Calculated properties

Task: estimate the HSE06 result for a Mn₆Co₅Ni(001) slab (space group Immm, No. 71) (6.0 Å thick film).
Answer: calculated Eg 0.00 eV

Task: estimate the vdW-DF-cx result for MoReS₃Te (space group Pmn2₁, No. 31).
Answer: calculated Eg 0.00 eV

Q: What does HSE06 give for Ba₃SrMg₂S₄Br₄ (space group Amm2, No. 38)?
A: The calculated Eg is 3.48 eV.

Task: estimate the HSE06 result for a LaIn₃Bi₂(001) slab (space group C2/c, No. 15) (13.8 Å thick film).
Answer: calculated Eg 0.00 eV

Task: estimate the HSE12s result for a (001) thin film of Mo (t ≈ 8 Å, outermost Mo atoms replaced with W).
Answer: calculated Eg 0.00 eV

Q: What does r²SCAN give for a PdAuAl₄(101) slab (space group P4/mmm, No. 123) (10.3 Å thick film)?
A: The calculated Eg is 0.00 eV.

Q: What does LDA give for ordered MgSe₀.₂₅Te₀.₇₅ (space group Amm2, No. 38)?
A: The calculated Eg is 2.03 eV.

Task: estimate the GGA-PBEsol result for a Ti₄O₅(001) slab (space group I4/m, No. 87) (6.2 Å thick film).
Answer: calculated Eg 0.00 eV

Q: What does HSE06 give for a LaCrS₃(010) slab (space group Pnma, No. 62) (5.7 Å thick film)?
A: The calculated Eg is 1.34 eV.

Task: estimate the HSE06 result for a LaNiAs₂(100) slab (space group P4/nmm, No. 129) (4.0 Å thick film).
Answer: calculated Eg 0.00 eV

Q: What does r2SCAN+D3(BJ) give for a B2 CsH(110) slab (15.8 Å thick film) (remark: doubtful: the cell, or its vacuum, may be too small for this result)?
A: The calculated Eg is 2.65 eV.
When CsH (Fm-3m) is measured, the band gap is 4.4 eV (at zero pressure).

Task: estimate the LDA result for a Pt₅B₂(110) slab (space group C2/c, No. 15) (9.0 Å thick film).
Answer: calculated Eg 0.00 eV

Task: estimate the HSE06 result for an Au₃Al₂(0001) slab (space group R3̄m, No. 166) (10.3 Å thick film).
Answer: calculated Eg 0.00 eV

Task: estimate the r2SCAN+SOC result for NbW (space group P4/nmm).
Answer: calculated Eg 0.00 eV

Q: What does MS-B86bl give for a RhCoAl₂(110) slab (space group Fm3̄m, No. 225) (4.1 Å thick film)?
A: The calculated Eg is 0.00 eV.

Task: estimate the GGA-PBEsol result for Ta₂Pd (space group P4/nmm, No. 129).
Answer: calculated Eg 0.00 eV

Q: What does r2SCAN+D3(BJ) give for an atomically thin sheet of In₂Ga₂Se₃Te (space group Pm, No. 6) (thickness 1 layer)?
A: The calculated Eg is 1.86 eV.

Q: What does r2SCAN+SOC give for the (110) surface of La2O (space group P4/mmm) (10.2 Å film)?
A: The calculated Eg is 0.00 eV.

Task: estimate the PBEsol+DMFT result for NbCr₃C₄ (space group Pm3̄m, No. 221).
Answer: calculated Eg 0.00 eV

Q: What does r²SCAN give for a Ti₂MoGe₂Si₄(001) slab (space group C222, No. 21) (19.6 Å thick film)?
A: The calculated Eg is 0.00 eV.

Task: estimate the HSE06 result for a RuRh₄(001) slab (space group I4/m, No. 87) (3.8 Å thick film).
Answer: calculated Eg 0.00 eV

Q: What does SOGGA give for the (110) surface of HfAuIn (space group I4/mmm) (4.8 Å film)?
A: The calculated Eg is 0.00 eV.

Task: estimate the SCAN+rVV10 result for Sn₂HgBi₂ (space group P1̄, No. 2).
Answer: calculated Eg 0.00 eV

Task: estimate the HSE06 result for PbSn₃SeS₃ (space group Cm, No. 8).
Answer: calculated Eg 0.86 eV